Calculations on an O atom (bonded to 1 In, 1 Ga and 1 Zn; 2.43 Å from the defect) at an O vacancy (charge +2; the missing O was bonded to 1 In, 1 Ga and 1 Zn; nearest metals Zn at 1.7 Å, Ga at 1.9 Å, In at 2.3 Å, Ga at 3.5 Å and Ga at 3.8 Å) in amorphous In-Ga-Zn-O (In:Ga:Zn = 2:3:1) with r²SCAN (remark: not checked against measurements; a learned potential made the glass; without the cell's charged background, about 0.2 eV higher per unit of positive charge; with the core hole its sign may differ) yield an initial-state O 1s core-level binding energy shift relative to the O average in the defect-free film of 0.10 eV and an O 1s binding energy shift in the initial-state approximation, relative to the same atom without the defect of 0.82 eV.
Calculations on an O atom (bonded to 1 In, 1 Ga and 2 Zn; 2.13 Å from the defect) at interstitial H (charge -1; as a hydroxyl; nearest metals Ga at 2.4 Å, Ga at 2.4 Å, Zn at 2.6 Å, Ga at 3.2 Å and Ga at 3.3 Å) in a-InGaZnO₄ (cooling rate 3 K/ps) with r²SCAN (remark: not checked against measurements; a learned potential made the glass; it may ionize in a larger cell; metals trap two of the electrons, and in HSE06 such forms are almost never as stable as charge +1; without the cell's charged background, about 0.2 eV higher per unit of positive charge; with the core hole its sign may differ) yield an initial-state O 1s core-level binding energy shift relative to the O average in the defect-free film of -0.13 eV and an O 1s binding energy shift in the initial-state approximation, relative to the same atom without the defect of 0.14 eV.
Calculations on an O atom (bonded to 1 In, 1 Ga and 1 Zn; to 1 In, 1 Ga and 2 Zn without the defect; 2.78 Å from the defect) at an O vacancy holding one H (charge -1; as H on metal; the missing O was bonded to 1 In, 2 Ga and 1 Zn; nearest metals Ga at 1.8 Å, Ga at 2.2 Å, In at 2.5 Å, Ga at 3.0 Å and Zn at 3.2 Å) in amorphous In-Ga-Zn oxide (In:Ga:Zn = 3:2:1) with r²SCAN (remark: not checked against measurements; a learned potential made the glass; it may ionize in a larger cell; metals trap two of the electrons, and in HSE06 such forms are almost never as stable as charge +1; includes a lasting rearrangement of the glass; without the cell's charged background, about 0.2 eV higher per unit of positive charge; with the core hole its sign may differ) yield an initial-state O 1s core-level binding energy shift relative to the O average in the defect-free film of 0.35 eV and an O 1s binding energy shift in the initial-state approximation, relative to the same atom without the defect of 0.06 eV.
Calculations on an O atom (bonded to 1 In, 1 Ga and 1 Zn; 3.25 Å from the defect) at an O vacancy holding one H (charge +1; as H on metal; the missing O was bonded to 2 In, 1 Ga and 1 Zn; nearest metals Ga at 1.6 Å, Zn at 2.1 Å, In at 2.4 Å, In at 2.5 Å and Ga at 3.2 Å) in amorphous In-Ga-Zn-O (In:Ga:Zn = 4:1:1) with r²SCAN (remark: not checked against measurements; a learned potential made the glass; without the cell's charged background, about 0.2 eV higher per unit of positive charge; with the core hole its sign may differ) yield an initial-state O 1s core-level binding energy shift relative to the O average in the defect-free film of -0.25 eV and an O 1s binding energy shift in the initial-state approximation, relative to the same atom without the defect of -0.06 eV.